{"formula": "amorphous MoO3 with 4.1 × 10¹⁴ OH/cm² (model of Mo native oxide)", "case": "reaction O-H* + MoO2Cl2 → O-MoO2Cl* + HCl at a full inhibitor layer of pyridine (bound by pyridine → C5H4N* + H*; 2.0 per nm²), less one molecule per cell,, 1.46 nm² slab cell, gas phase at 10 Pa", "xc": "transition-state theory on r²SCAN+rVV10", "remark": "not checked against measurements; a structure isn't fully relaxed; one patch of a glass that a learned potential made; with estimated vibrations", "Arrhenius activation energy of desorption of the gaseous product (400 °C) [eV]": 0.53, "log10 of the prefactor of desorption of the gaseous product in s⁻¹ (400 °C)": 16.8, "log10 of the rate constant of desorption of the gaseous product in s⁻¹ (400 °C)": 12.9}
{"formula": "TiN (100), bare", "case": "reaction C8H17S* + H2 → OctSH + H* at a full inhibitor layer of 1-octanethiol (bound by OctSH → C8H17S* + ½ H2; 5.6 per nm²), 1.78 nm² slab cell, gas phase at 10 Pa", "xc": "transition-state theory on optB88-vdW//r²SCAN+rVV10", "remark": "r2SCAN+rVV10 missed its lab check on layers' densities and losses", "Arrhenius activation energy of desorption of the gaseous product (250 °C) [eV]": 1.62, "log10 of the rate constant of desorption of the gaseous product in s⁻¹ (250 °C)": 5.4}
{"formula": "amorphous HfO2 with 6.7 OH per nm²", "case": "reaction O-H* + SiMe2(nOct)(NMe2) → O-SiMe2(nOct)* + HNMe2 (SiMe2(nOct)(NMe2) = (dimethylamino)dimethyl(octyl)silane), 2.39 nm² cell, gas at 10 Pa", "xc": "transition-state theory on r²SCAN+rVV10", "remark": "not checked against measurements; one patch of a glass that a learned potential made", "Arrhenius activation energy of desorption of the gaseous product (250 °C) [eV]": 0.57, "log10 of the prefactor of desorption of the gaseous product in s⁻¹ (250 °C)": 16.2, "log10 of the rate constant of desorption of the gaseous product in s⁻¹ (250 °C)": 10.8}
{"formula": "amorphous Si3N4 surface with 4.3 NH2 nm⁻² and 4.3 NH nm⁻²", "case": "reaction N-H* + Cu(hfac)2 → N-Cu(hfac)* + Hhfac (Cu(hfac)2 = bis(hexafluoroacetylacetonato)copper), 2.33 nm² slab cell, gas phase at 10 Pa", "xc": "transition-state theory on rev-vdW-DF2//r²SCAN+rVV10", "remark": "not checked against measurements; a lower, reacted state exists; its edge-sharing tetrahedra may be unusually reactive; one patch of a glass that a learned potential made; the slab has a lower form; with estimated vibrations", "Arrhenius activation energy of desorption of the gaseous product (250 °C) [eV]": 0.56, "log10 of the rate constant of desorption of the gaseous product in s⁻¹ (250 °C)": 12.5}